* NaLiRuF6 [C2/c]: r2SCAN electrons per atom (filled shells, Ru 4d) 5.6, band centre from the valence band top (filled shells, Ru 4d) -4.09 eV, electrons per atom (filled shells, F 2p) 5.6, band centre from the valence band top (filled shells, F 2p) -4.82 eV
* Ni₃AsP [P2₁/c]: r2SCAN electrons per atom (filled shells, P 3p) 3.8, band centre from the Fermi level (filled shells, P 3p) -5.75 eV
* Ag2CuFeF7 [C2/c]: r2SCAN+U electrons per atom (filled shells, Ag 4d) 9.9, band centre from the valence band top (filled shells, Ag 4d) -0.96 eV, electrons per atom (filled shells, Cu 3d) 9.1, band centre from the valence band top (filled shells, Cu 3d) -3.82 eV, electrons per atom (filled shells, Fe 3d) 5.5, band centre from the valence band top (filled shells, Fe 3d) -7.03 eV
* K₂PdS₈O₂₆ [P-1]: r2SCAN electrons per atom (filled shells, K 3p) 6.0, band centre from the valence band top (filled shells, K 3p) -11.31 eV, electrons per atom (filled shells, Pd 4d) 8.6, band centre from the valence band top (filled shells, Pd 4d) -1.15 eV, electrons per atom (filled shells, S 3p) 1.3, band centre from the valence band top (filled shells, S 3p) -7.17 eV